First-principles data

Ti3NbMn8 (P3m1) was studied in DFT (r2SCAN), where its ρ × λ (worst axis) equals 59.4 ×10⁻¹⁶ Ω m².
Within DFT (r2SCAN), CoNi6Rh (P4/mmm) is found to have a ρ × λ (worst axis) of 7.96 ×10⁻¹⁶ Ω m² and a spin polarization of the current of 47 %.
Within r²SCAN+U, LiV2O4 (R-3m) is found to have a ρ × λ (worst axis) of 294 ×10⁻¹⁶ Ω m² and a spin polarization of the current of 100 %.
Within DFT (r2SCAN), Mn5Ga2Si (I4/mmm) is found to have a ρ × λ (worst axis) of 14.0 ×10⁻¹⁶ Ω m² and a spin polarization of the current of 7 %.
Within DFT (r2SCAN), Rh5PtGa4 (P4/mmm) is found to have a ρ × λ (worst axis) of 39.3 ×10⁻¹⁶ Ω m² and a spin polarization of the current of 3 %.
Within DFT (r2SCAN), Y3IrC4 (C2/m) is found to have a ρ × λ (worst axis) of 53.9 ×10⁻¹⁶ Ω m².
LaMg4Al2 (Cmmm) was studied in DFT (r2SCAN), where its ρ × λ (worst axis) equals 16.9 ×10⁻¹⁶ Ω m².
Within DFT (r2SCAN), orthorhombic MgAlB14 is found to have a ρ × λ (worst axis) of 62.9 ×10⁻¹⁶ Ω m².
YSc2InC (P4/mmm) was studied in DFT (r2SCAN), where its ρ × λ (worst axis) equals 469 ×10⁻¹⁶ Ω m².
Sc2Ir3Ga9 (Cmcm) was studied in DFT (r2SCAN), where its ρ × λ (worst axis) equals 40.4 ×10⁻¹⁶ Ω m².
Within DFT (r2SCAN), Mn3Ni2 (P4/mmm) is found to have a ρ × λ (worst axis) of 20.9 ×10⁻¹⁶ Ω m² and a spin polarization of the current of 68 %.
FePd2Zn (P4/mmm) was studied in DFT (r2SCAN), where its ρ × λ (worst axis) equals 10.7 ×10⁻¹⁶ Ω m² and its spin polarization of the current equals 52 %.
SrPd2GaAl (P4/nmm) was studied in DFT (r2SCAN), where its ρ × λ (worst axis) equals 23.0 ×10⁻¹⁶ Ω m².
Within DFT (r2SCAN), Mn2FeZnN (P4/mmm) is found to have a ρ × λ (worst axis) of 50.8 ×10⁻¹⁶ Ω m².
Within DFT (r2SCAN), La3Co4Ga2 (C2/m) is found to have a ρ × λ (worst axis) of 69.0 ×10⁻¹⁶ Ω m².
BaPdSb (I41md) was studied in r²SCAN+rVV10, where its ρ × λ (worst axis) equals 34.7 ×10⁻¹⁶ Ω m².
Within DFT (r2SCAN), ScPd2ZnAl2 (P-3m1) is found to have a ρ × λ (worst axis) of 13.7 ×10⁻¹⁶ Ω m².
Zn4Al3 (C2/m) was studied in DFT (r2SCAN), where its ρ × λ (worst axis) equals 10.3 ×10⁻¹⁶ Ω m².
Au3Ga2 (Pnma) was studied in DFT (r2SCAN), where its ρ × λ (worst axis) equals 19.7 ×10⁻¹⁶ Ω m².
Within DFT (r2SCAN), SrInGe (C2/m) is found to have a ρ × λ (worst axis) of 81.5 ×10⁻¹⁶ Ω m².
Rh2IrZn8 (Immm) was studied in DFT (r2SCAN), where its ρ × λ (worst axis) equals 33.2 ×10⁻¹⁶ Ω m².
Within DFT (r2SCAN), Zr3NiIrAuZn3 (P-6) is found to have a ρ × λ (worst axis) of 28.9 ×10⁻¹⁶ Ω m².
Ca2Ni3RuP4 (P-4m2) was studied in DFT (r2SCAN), where its ρ × λ (worst axis) equals 58.5 ×10⁻¹⁶ Ω m².
TiAg2Zn4 (Cmmm) was studied in DFT (r2SCAN), where its ρ × λ (worst axis) equals 15.5 ×10⁻¹⁶ Ω m² and its spin polarization of the current equals -11 %.
Ca2VPt3Si4 (P-4m2) was studied in DFT (r2SCAN), where its ρ × λ (worst axis) equals 70.6 ×10⁻¹⁶ Ω m².
Ag2Ga2Al3 (P-1) was studied in DFT (r2SCAN), where its ρ × λ (worst axis) equals 11.6 ×10⁻¹⁶ Ω m².
Rb2K6Au2O (P-31m) was studied in DFT (r2SCAN), where its ρ × λ (worst axis) equals 128 ×10⁻¹⁶ Ω m².
Within DFT (r2SCAN), CaRh2PdGa4 (R-3m) is found to have a ρ × λ (worst axis) of 42.3 ×10⁻¹⁶ Ω m².
Cu9GaAl2 (P4/mmm) was studied in DFT (r2SCAN), where its ρ × λ (worst axis) equals 7.72 ×10⁻¹⁶ Ω m².
Ta2MnPd8 (C2/m) was studied in DFT (r2SCAN), where its ρ × λ (worst axis) equals 26.5 ×10⁻¹⁶ Ω m².
Ti5TaIr6 (Immm) was studied in DFT (r2SCAN), where its ρ × λ (worst axis) equals 19.2 ×10⁻¹⁶ Ω m².
Within DFT (r2SCAN), LaY2Mg3Ir2Pd (Amm2) is found to have a ρ × λ (worst axis) of 30.0 ×10⁻¹⁶ Ω m².